First-principles data

| Crystal | Symmetry | System | Functional | Remark | Result |
|---|---|---|---|---|---|
| InGaN2 | No. 156 | neutral vacancy on the In sublattice (V_In) (site 2 of 2), 32-atom host supercell, chemical potentials taken from the elemental phases | DFT (PBE) | doubtful: it includes the strain energy of another functional's geometry | defect formation energy 5.08 eV |
| Al3In | No. 139 | (100) surface plane, slab thickness = 10.5 Å | DFT (r2SCAN) | - | work function 4.38 eV |
| BaMn2Sb2 | I4/mmm | neutral H interstitial, 25-atom cell | r2SCAN+rVV10 | - | net spin moment of the cell 1 μB; largest spin moment on one atom 4.156 μB |
| FePt | No. 166 | (11-20) surface plane, slab thickness = 9.4 Å | EAM (force field) | - | surface energy 2.83 J/m² |